When an interstitial ruthenium atom (Ru(i)) in monoclinic hafnium dioxide (space group P2_1/c, No. 14) (charge -1, spin 1/2, about C1 symmetry, nucleus: Hf with 7 O at 2.04 to 2.24 Å, 4.48 Å from the atom with the most spin) is calculated with r²SCAN on HSE06 geometries (remark: hardly checked against measurements for such a metal; this charge is never the stable one; the isotropic part lacks core polarization), the isotropic hyperfine coupling constant of ¹⁷⁷Hf is 21.7 MHz and the b(¹⁷⁷Hf) in A∥ = a + 2b is 1.82 MHz.